DFT results

Crystal & System & Theory & Remark & Out-of-plane polar cation-anion offset in cation plane 13 [Å] & Out-of-plane polar cation-anion offset in cation plane 14 [Å] & Out-of-plane polar cation-anion offset in cation plane 15 [Å] & Out-of-plane polar cation-anion offset in cation plane 16 [Å] \\
\hline
short-circuited RhAl/KNbO₃/RhAl (001) heterostructure with Rh-terminated RhAl and with KNbO₃ in the tetragonal P4mm phase & NbO₂-terminated bottom, KO-terminated top, 16 cation monolayers, CsCl-prototype RhAl electrodes strained to match the film, abrupt single-domain supercell, polarization pointing toward the top electrode, plane 1 at the interface the polarization points away from & r2SCAN+rVV10 & not checked against measurements; the electrode is strained by up to 5.6% & 0.15 & 0.08 & 0.16 & -0.20 \\
short-circuited V/KNbO₃/V heterostructure (tetragonal P4mm film, all layers (001)-oriented) & 16 cation planes thick, ending in NbO2 below and KO above, bcc V strained to fit the film, abrupt single-domain model, polarized away from the top interface, reached by spontaneous reversal from the opposite polarity, planes counted from the interface that the polarization points away from & r2SCAN+rVV10 & not checked against measurements; the electrode is strained by up to 5.8% & 0.10 & 0.13 & 0.08 & 0.04 \\